DFT results

With DFT (r2SCAN), we obtain for Mg3MoN4 [#31] a net magnetic moment of 0.0 μB per atom.
Calculations on LiZn2InSe4 [#121] with hybrid DFT (HSE06) yield a theoretical least direct gap of 2.50 eV.
With DFT (r2SCAN), we obtain for GaHf3N2 [#160] a volume of 14 Å³ per atom.
With DFT (r2SCAN), we obtain for NiAs-type IrSb a shear modulus of 67 GPa and a Young's modulus of 178 GPa.